First-principles data

Within PBEsol, the (100) surface of Bi2O2S (I4/mmm) (7.6 Å film) is found to have a conduction band minimum below the vacuum level of 3.34 eV. An isolated sheet of boron nitride (BN) (P6̄m2, hexagonal) (number of layers: 4) was studied in HSE06@PBE (remark: doubtful), where its conduction band minimum below the vacuum level equals 1.00 eV. Measurements on BN (cubic, F-43m) find an electron affinity of -0.3 eV. The (112̄0) face of Bi2Te3-type diindium tritelluride (R3̄m, rhombohedral) (t_film = 4.3 Å) was studied in PBEsol, where its conduction band minimum below the vacuum level equals 4.34 eV. Within HSE06@PBE, the (112̄0) face of A-type yttrium(III) oxide (t_film = 3.6 Å) is found to have a conduction band minimum below the vacuum level of 1.51 eV. As measured, Y2O3 (Ia-3) has an electron affinity of 1.84 eV.